MACE-MPA-0 (machine-learned potential) gives Fe2 Ni3 [I4/mmm] a lowest optical phonon at the zone centre (negative if imaginary) of 109.8 cm⁻¹. r2SCAN-L gives ordered Mg0.5Zn1.5YSi2 [Fmmm] (remark: doubtful: the cell and its end members may not have kept one structure) an energy of mixing from Mg2YSi2 and Zn2YSi2 in the P4/mmm structure of -0.615 meV/atom.